Simulation summary

gaseous La(OEt)3, name: triethoxolanthanum by ωB97X-D3(BJ) -> La-O distance (center to ligand) 2.188 Å, smallest O-La-O angle 113 degrees, largest O-La-O angle 115 degrees